Computed values

formula  case  theory  remark  result
SiH3Cl* → SiH2Cl* + H* over Si-terminated Mo3Si(110) in the presence of 3.7 N(CH3)2 per nm²  A = 1.35 nm²  harmonic transition-state theory on optB88-vdW//rev-vdW-DF2  the same calculation in rev-vdW-DF2 missed its lab check on clean surfaces' barriers; an adsorbed state may be short-lived; the layer rearranges into a higher form than its reference, and a lower one may exist; the search may have missed a lower arrangement of the layer  log10 of the forward rate constant in s⁻¹ (200 °C) 10.2; log10 of the forward rate constant in s⁻¹ (300 °C) 10.8; log10 of the forward rate constant in s⁻¹ (400 °C) 11.2
the reaction Ru(CH3C(CH)C(CH2)CH3)(CO)3* → Ru(CO)3* + CH3C(CH)C(CH2)CH3* on Al/Ru-terminated RuAl(110)  -  harmonic transition-state theory on rev-vdW-DF2  this method missed its lab check on barriers; the barrier may be far too high, as the path may not begin at the reactant's lowest pose  log10 of the forward rate constant in s⁻¹ (200 °C) 5.1; log10 of the forward rate constant in s⁻¹ (300 °C) 6.7; log10 of the forward rate constant in s⁻¹ (400 °C) 7.9; log10 of the backward rate constant in s⁻¹ (300 °C, per site at unit coverages) 4.1
surface step Rh(CF3C(O)CC(CF3)O)(CO)2* → Rh(CO)2* + CF3C(O)CC(CF3)O* on the Rh(100) surface  -  harmonic transition-state theory on optB88-vdW//rev-vdW-DF2  the same calculation in rev-vdW-DF2 missed its lab check on barriers; only an estimate, as no saddle converged  log10 of the forward rate constant in s⁻¹ (200 °C) 7.1; log10 of the forward rate constant in s⁻¹ (300 °C) 8.1; log10 of the forward rate constant in s⁻¹ (400 °C) 8.8; log10 of the backward rate constant in s⁻¹ (300 °C, per site at unit coverages) 3.7
reaction MoH2Cp2* + O* → MoH2(Cp)* + cyclo[CH(O)CHCHCHCH]* on Mo(321) precovered with 10.8 O per nm²  A = 1.67 nm²  harmonic transition-state theory on rev-vdW-DF2  this method missed its lab check on clean surfaces' barriers; an adsorbate's ring lies on the surface, and has nearly left its metal; an adsorbed state may be short-lived; it may split as it lands; the barrier may be far too high, as the path may not begin at the reactant's lowest pose; the layer rearranges into a higher form than its reference, and a lower one may exist; the barrier may be too low, as DFT didn't follow the whole path; DFT didn't follow the whole path; may be too fast, as any rise to the separated fragments isn't counted  log10 of the forward rate constant in s⁻¹ (200 °C, per site at unit coverages) -18.0; log10 of the forward rate constant in s⁻¹ (300 °C, per site at unit coverages) -12.7; log10 of the forward rate constant in s⁻¹ (400 °C, per site at unit coverages) -8.9
reaction Ir(hfac)(CO)2* → Ir(CO)2* + hfac* on Ir(211) precovered with 5.5 CH3 per nm²  1.82 nm² cell, hfac: hexafluoroacetylacetonate  harmonic transition-state theory on r2SCAN+rVV10//rev-vdW-DF2  the same calculation in rev-vdW-DF2 missed its lab check on clean surfaces' barriers; may be too fast, as any rise to the separated fragments isn't counted  log10 of the forward rate constant in s⁻¹ (200 °C) 6.7; log10 of the forward rate constant in s⁻¹ (300 °C) 7.8; log10 of the forward rate constant in s⁻¹ (400 °C) 8.6; log10 of the reaction probability per collision from the gas (300 °C, if the layer doesn't block it) 0.0
reaction Si2H6* + Cl* → SiH3SiH2* + HCl* on Ru/Si-terminated CsCl-type RuSi(110) precovered with 7.2 Cl per nm²  A = 0.97 nm²  harmonic transition-state theory on optB88-vdW//rev-vdW-DF2  the same calculation in rev-vdW-DF2 missed its lab check on clean surfaces' barriers; the surface itself rearranges; the layer rearranges into a higher form than its reference, and a lower one may exist; the barrier may be far too high, as the path may not begin at the reactant's lowest pose  log10 of the forward rate constant in s⁻¹ (200 °C, per site at unit coverages) -0.5; log10 of the forward rate constant in s⁻¹ (300 °C, per site at unit coverages) 2.1; log10 of the forward rate constant in s⁻¹ (400 °C, per site at unit coverages) 3.9
the reaction Mo(C6H6)2* → Mo(cyclo[CCHCHCHCHCH])(C6H6)* + H* on Si-terminated tetragonal MoSi2(112) precovered with 4.8 I per nm²  1.65 nm² cell  harmonic transition-state theory on RPBE//rev-vdW-DF2  includes a transfer of charge that depends on the cell, and is probably overstated; the surface itself rearranges; the layer rearranges into a higher form than its reference, and a lower one may exist; only an estimate, as no saddle converged; may be too fast, as any rise to the separated fragments isn't counted  log10 of the forward rate constant in s⁻¹ (200 °C) -21.8; log10 of the forward rate constant in s⁻¹ (300 °C) -15.9; log10 of the forward rate constant in s⁻¹ (400 °C) -11.8
Ni(iPr-amd)2* → Ni(CH3CH(CH3)NC(CH3)NC(CH3)CH3)(iPr-amd)* + H* on Al/Ni-terminated NiAl(110) in the presence of 1.8 preadsorbed CH3CH(CH2)CH3 per nm²  1.64 nm² cell, iPr-amd: N,N'-diisopropylacetamidinate  harmonic transition-state theory on r2SCAN+rVV10//rev-vdW-DF2  the same calculation in rev-vdW-DF2 missed its lab check on clean surfaces' barriers; may be too fast, as any rise to the separated fragments isn't counted  log10 of the forward rate constant in s⁻¹ (200 °C) 2.4; log10 of the forward rate constant in s⁻¹ (300 °C) 4.4; log10 of the forward rate constant in s⁻¹ (400 °C) 5.9
dissociation of adsorbed HfHF into adsorbed HfH and F on the Hf/N-terminated HfN(100) surface  -  harmonic transition-state theory on r2SCAN+rVV10//rev-vdW-DF2  the same calculation in rev-vdW-DF2 missed its lab check on barriers  log10 of the forward rate constant in s⁻¹ (200 °C) -4.0; log10 of the forward rate constant in s⁻¹ (300 °C) -1.1; log10 of the forward rate constant in s⁻¹ (400 °C) 1.0; log10 of the backward rate constant in s⁻¹ (300 °C, per site at unit coverages) 5.1
reaction Ru(cymene)* → Ru(cyclo[C(CH(CH2)(CH3))CHCHC(CH3)CHCH])* + H* on Ru(10-15)  cymene: p-cymene  harmonic transition-state theory on optB88-vdW//rev-vdW-DF2  the same calculation in rev-vdW-DF2 missed its lab check on barriers; an adsorbate's ring lies on the surface, and has nearly left its metal  log10 of the forward rate constant in s⁻¹ (200 °C) 9.5; log10 of the forward rate constant in s⁻¹ (300 °C) 10.1; log10 of the forward rate constant in s⁻¹ (400 °C) 10.6
the reaction cyclo[C(CH3)(SiCl2)CHCHCHCH]* → (MeCp)* + SiCl2* on Sc/Si-terminated ScSi(010) (axes c < a < b)  -  harmonic transition-state theory on r2SCAN+rVV10//rev-vdW-DF2  the same calculation in rev-vdW-DF2 missed its lab check on barriers; the path may rise further; the barrier may be far too high, as the path may not begin at the reactant's lowest pose; only an estimate, as no saddle converged; further bonds break past the saddle  log10 of the forward rate constant in s⁻¹ (200 °C) 9.4; log10 of the forward rate constant in s⁻¹ (300 °C) 10.0; log10 of the forward rate constant in s⁻¹ (400 °C) 10.4; log10 of the backward rate constant in s⁻¹ (300 °C, per site at unit coverages) -4.0
reaction [CH3][N]1[Si]2[N]([CH3])[C]12[CH3]* → cyclo[C(CH3)N(CH3)SiN(CH3)]* on Co(0001)  -  harmonic transition-state theory on r2SCAN+rVV10//rev-vdW-DF2  the same calculation in rev-vdW-DF2 missed its lab check on barriers; an earlier saddle may be higher; further bonds break past the saddle  log10 of the forward rate constant in s⁻¹ (200 °C) 3.0; log10 of the forward rate constant in s⁻¹ (300 °C) 4.1; log10 of the forward rate constant in s⁻¹ (400 °C) 4.9; log10 of the backward rate constant in s⁻¹ (300 °C) 11.2